Compound  Case  Method  Remark  Result
a-In–Ga–Zn–O with cation ratio In:Ga:Zn = 4:1:1  O atom (bonded to 2 In and 1 Ga; 2.63 Å from the defect) at interstitial H (charge -1; as H on metal; nearest metals Zn at 1.7 Å, In at 2.1 Å, Ga at 2.2 Å, In at 3.2 Å and In at 3.7 Å)  LAK on r2SCAN geometries  such values missed their lab check; a learned potential made the glass; usually not the lowest form at this charge; includes a lasting rearrangement of the glass  ¹⁷O quadrupolar coupling constant C_Q 4.04 MHz
reaction TiCp(NH)Cl* → TiCpNCl* + H* on N/Ti-terminated TiN(100)  -  rev-vdW-DF2  this method puts whole depositions too far uphill  Δ_rE for separately adsorbed species 1.00 eV